Simulation summary

[DFT-r2SCAN] AlMgLiF6 (space group P312, No. 149): shear modulus = 60 GPa, Young's modulus E = 148 GPa
[r2SCAN+rVV10] Cu4Pd4Ba5 (space group Pmma, No. 51): shear modulus = 19 GPa, Young's modulus E = 51 GPa
[DFT-r2SCAN] PtMg2H (space group I4/mcm, No. 140): shear modulus = 41 GPa, Young's modulus E = 107 GPa
[DFT-r2SCAN] Ti3Y2O9 (space group Pnma, No. 62): shear modulus = 101 GPa, Young's modulus E = 256 GPa
[DFT-r2SCAN] CeSr2O4 (space group Pbca, No. 61): shear modulus = 39 GPa, Young's modulus E = 104 GPa
[r2SCAN+U] FeMnO2 (space group I-42d, No. 122): shear modulus = 17 GPa, Young's modulus E = 48 GPa
[DFT-r2SCAN] rocksalt SrO: shear modulus = 60 GPa, Young's modulus E = 148 GPa [experiment: shear modulus 59 GPa (cubic, 293 K, polycrystal average from single-crystal data), Young's modulus 143 GPa (cubic, polycrystal, 293 K, isotropic average from single-crystal data)]
[r2SCAN+rVV10] SnCu2BaTe2Se2 (space group P3_121, No. 152): shear modulus = 21 GPa, Young's modulus E = 54 GPa
[DFT-r2SCAN] NiCo7Fe8 (space group R3m, No. 160): shear modulus = 114 GPa, Young's modulus E = 287 GPa
[r2SCAN+rVV10] CsAg3Hg2SnAs4Te2Se10 (space group C2): shear modulus = 9 GPa, Young's modulus E = 24 GPa
[DFT-r2SCAN] WN2 (space group P-6m2, No. 187): shear modulus = 241 GPa, Young's modulus E = 597 GPa
[DFT-r2SCAN] WMg3ON3 (space group Pm-3m, No. 221): shear modulus = 186 GPa, Young's modulus E = 444 GPa
[r2SCAN+rVV10] rucklidgeite (Bi2PbTe4): shear modulus = 22 GPa, Young's modulus E = 53 GPa
[DFT-r2SCAN] NiFeSi4 (space group P4/mmm, No. 123): shear modulus = 73 GPa, Young's modulus E = 194 GPa
[r2SCAN+U] FeTi4Ge2TaO16 (space group C2/m): shear modulus = 122 GPa, Young's modulus E = 311 GPa
[r2SCAN+rVV10] Mo2K3O7 (space group I4/mmm, No. 139): shear modulus = 58 GPa, Young's modulus E = 148 GPa
[DFT-r2SCAN] Co3Si7 (space group Im-3m, No. 229): shear modulus = 121 GPa, Young's modulus E = 299 GPa
[DFT-r2SCAN] BaC (space group C2/m, No. 12): shear modulus = 5 GPa, Young's modulus E = 14 GPa
[DFT-r2SCAN] MnGeO4 (space group Pmmm, No. 47): shear modulus = 139 GPa, Young's modulus E = 353 GPa
[r2SCAN+rVV10] Cs8AuTl6In5 (space group R-3c): shear modulus = 6 GPa, Young's modulus E = 14 GPa
[DFT-r2SCAN] TiCoBe2 (space group I4/mmm): shear modulus = 50 GPa, Young's modulus E = 129 GPa
[r2SCAN+U] MgCrV(PO4)2F2 (space group P-1): shear modulus = 61 GPa, Young's modulus E = 154 GPa
[DFT-r2SCAN] Ni2PO4F (space group Cc, No. 9): shear modulus = 57 GPa, Young's modulus E = 150 GPa
[DFT-r2SCAN] Sc2Y2Te3Se2S2 (space group P-1, No. 2): shear modulus = 28 GPa, Young's modulus E = 69 GPa